Simulation summary

An O atom (bonded to 1 Ga and 3 Zn at 1.89 to 2.20 Å) in amorphous In-Ga-Zn oxide (In:Ga:Zn = 1:3:6) (defect-free, quenched sample 1) was studied in r²SCAN with semicore states (remark: such values missed their lab check; a learned potential made the glass), where its nuclear quadrupole coupling constant C_Q of ¹⁷O equals 2.87 MHz.

Within LAK on r²SCAN geometries, an O atom (bonded to 1 In, 2 Ga and 1 Zn; 3.07 Å from the defect) at interstitial H (charge -1; as a hydroxyl; nearest metals Ga at 2.4 Å, In at 2.6 Å, Zn at 2.7 Å, In at 2.7 Å and In at 2.9 Å) in amorphous In-Ga-Zn oxide (In:Ga:Zn = 3:1:2) (remark: such values missed their lab check; a learned potential made the glass; metals trap two of the electrons, and in HSE06 such forms are almost never as stable as charge +1; includes a lasting rearrangement of the glass) is found to have a nuclear quadrupole coupling constant C_Q of ¹⁷O of 2.20 MHz.

Within HSE06 on r²SCAN geometries, an O atom (bonded to 2 In and 2 Zn at 2.01 to 2.19 Å) in amorphous In-Zn oxide (In:Zn = 1:1) (defect-free, quenched sample 3) (remark: such values missed their lab check; a learned potential made the glass) is found to have a nuclear quadrupole coupling constant C_Q of ¹⁷O of -0.75 MHz.

Within HSE06 on r²SCAN geometries, an O atom (bonded to 3 In and 1 Zn at 1.89 to 2.27 Å) in amorphous InGaZnO4 (defect-free, quenched sample 8) (remark: such values missed their lab check; a learned potential made the glass) is found to have a nuclear quadrupole coupling constant C_Q of ¹⁷O of 2.20 MHz.